Calculated properties

tetragonal MnPd₆In intermetallic (space group No. 123), Pb substitutional on In (Pb_{In}), 1/4 substitution by PBEsol => DOS near EF (about ±0.4 eV) 0.812 states/eV per atom, degree of spin polarisation around EF 9.51 %, cell spin magnetic moment 16.77 Bohr magnetons, maximum spin magnetic moment on a single atom 3.830 Bohr magnetons
Pd2AgCuIn (space group R3m), neutral Ag vacancy, 35-atom cell by r2SCAN => DOS near EF (about ±0.4 eV) 0.489 states/eV per atom
Mg7In (space group C2/m), neutral Mg vacancy (next to 2 In and 10 Mg), 32-atom cell by r2SCAN => DOS near EF (about ±0.4 eV) 0.389 states/eV per atom
tetragonal Zr₃AgZn₂ intermetallic (space group No. 123) by r2SCAN => DOS near EF (about ±0.4 eV) 0.694 states/eV per atom
4Hb-tantalum diselenide (space group No. 194), Au substitutional on Ta (Au_{Ta}) (site 1 of 2), 6.25% Au-doped by MS-PBEl (remark: doubtful: the cells may differ in a second way, such as a distortion that only some of them made, so their differences needn't come from the stated change) => DOS near EF (about ±0.4 eV) 0.529 states/eV per atom
orthorhombic Sc₂Pd₅Al intermetallic (space group No. 55), Pt substitutional on Pd (Pt_{Pd}) (next to 2 Al, 7 Pd and 4 Sc), 1/20 substitution by HSE06 => DOS near EF (about ±0.4 eV) 0.407 states/eV per atom
tetragonal TiNb₃ intermetallic (space group No. 123), Sc substitutional on Nb (Sc_{Nb}) (next to 4 Nb and 4 Ti), 16.7% Sc-doped by MS-B86bl => DOS near EF (about ±0.4 eV) 1.468 states/eV per atom
Hf3Zr2C2N3 (space group I4mm), neutral N vacancy (site 3 of 3), 50-atom cell by r2SCAN => DOS near EF (about ±0.4 eV) 0.253 states/eV per atom
rhombohedral nickel gallium fluoride NiGaF₆ (space group No. 148), Ge substitutional on Ga (Ge_{Ga}), 1/4 substitution by r2SCAN => DOS near EF (about ±0.4 eV) 0.173 states/eV per atom, degree of spin polarisation around EF -97.64 %, cell spin magnetic moment 11 Bohr magnetons, maximum spin magnetic moment on a single atom 2.216 Bohr magnetons
tetragonal UPTe (space group No. 139), As substitutional on P (As_{P}), 1/10 substitution by r2SCAN => DOS near EF (about ±0.4 eV) 0.773 states/eV per atom, degree of spin polarisation around EF 65.98 %, cell spin magnetic moment 19.33 Bohr magnetons, maximum spin magnetic moment on a single atom 2.037 Bohr magnetons
trigonal Mn₆CN₂ (space group No. 162), P substitutional on N (P_{N}), 1/6 substitution by SOGGA => DOS near EF (about ±0.4 eV) 0.799 states/eV per atom, degree of spin polarisation around EF 8.92 %, cell spin magnetic moment 38.09 Bohr magnetons, maximum spin magnetic moment on a single atom 2.231 Bohr magnetons
tetragonal Ti₂TaNb₃Mn₆ intermetallic (space group No. 107) by GAM => DOS near EF (about ±0.4 eV) 0.656 states/eV per atom, degree of spin polarisation around EF -33.83 %
cubic LaHg₂Tl intermetallic (space group No. 225), neutral Tl-on-La antisite defect (Tl_{La}), periodic cell with 32 atoms by LDA => DOS near EF (about ±0.4 eV) 0.422 states/eV per atom
orthorhombic lanthanum titanium manganese boride La₂Ti₃MnB₄ (space group No. 21) by r2SCAN => DOS near EF (about ±0.4 eV) 0.784 states/eV per atom
hexagonal AuAg₅ intermetallic (space group No. 189) by r2SCAN => DOS near EF (about ±0.4 eV) 0.267 states/eV per atom
tetragonal RaMn₂Bi₂ intermetallic (space group No. 139), neutral vacancy on the Bi sublattice (V_{Bi}), periodic cell with 25 atoms by r2SCAN => DOS near EF (about ±0.4 eV) 0.202 states/eV per atom, maximum spin magnetic moment on a single atom 4.121 Bohr magnetons